Computed values

CoFe4V5 (space group P4/mmm)
functional: r2SCAN
closest V–Co contact distance: 2.51 Å
closest V–Fe contact distance: 2.51 Å

CoNa6Se4 (space group P6_3mc)
functional: r2SCAN
closest Co–Se contact distance: 2.44 Å
closest Na–Se contact distance: 2.85 Å

CrNi2 (space group Cmcm)
functional: r2SCAN
shortest Ni–Ni distance: 2.45 Å
closest Cr–Ni contact distance: 2.46 Å

Br4CuZn (space group I-4)
functional: r2SCAN+rVV10
closest Cu–Br contact distance: 2.39 Å
closest Zn–Br contact distance: 2.42 Å

Cu3FeNa4O8 (space group R-3m)
functional: r2SCAN+U
closest Cu–O contact distance: 2.01 Å
closest Fe–O contact distance: 2.04 Å
closest Na–O contact distance: 2.32 Å

PtSb2Sr2 (space group C2/m)
functional: r2SCAN+rVV10
closest Pt–Sb contact distance: 2.63 Å
closest Sr–Sb contact distance: 3.25 Å

C6H10N4O4 (space group P-1)
functional: r2SCAN+rVV10
closest H–N contact distance: 1.03 Å
closest C–H contact distance: 1.09 Å
closest C–O contact distance: 1.21 Å
closest C–N contact distance: 1.33 Å

CaCd2TeO6 (space group P21/c)
functional: r2SCAN
closest Te–O contact distance: 1.91 Å
closest Ca–O contact distance: 2.24 Å
closest Cd–O contact distance: 2.25 Å